Calculated properties

crystal & symmetry & method & reflectance (λ = 450 nm) [%] & reflectance (λ = 550 nm) [%] & reflectance (λ = 633 nm) [%] & reflectance (λ = 650 nm) [%] \\
\hline
Hf2InP & R3m & DFT (r2SCAN) & 50 & 49 & 49 & 50 \\
HfZr2Co2 & P4/mbm, #127 & DFT (r2SCAN) & 57 & 58 & 58 & 59 \\
Y4NiRu2 & R-3m, #166 & DFT (r2SCAN) & 46 & 51 & 55 & 56 \\
Ba2Sr3Al5Ge & P-6m2, #187 & DFT (r2SCAN) & 46 & 53 & 52 & 51 \\
TaNi2Cu & Pmmn, #59 & DFT (r2SCAN) & 57 & 54 & 54 & 54 \\
Sr2MgPt4As3 & P-4m2, #115 & DFT (r2SCAN) & 37 & 49 & 47 & 48 \\
Sc2Hf2BiSb & I4mm, #107 & DFT (r2SCAN) & 41 & 38 & 47 & 48 \\
Ca2AuZnSn2 & P-6m2 & DFT (r2SCAN) & 49 & 65 & 56 & 54 \\
BaAg2Sn2 & I4/mmm, #139 & DFT (r2SCAN) & 50 & 44 & 43 & 43 \\
SrPt3ZnB & P6/mmm & DFT (r2SCAN) & 53 & 53 & 61 & 61 \\
Ta4BAs & P4/mcc, #124 & DFT (r2SCAN) & 52 & 54 & 55 & 55 \\
TiPdAg & P4/nmm, #129 & DFT (r2SCAN) & 61 & 66 & 62 & 62 \\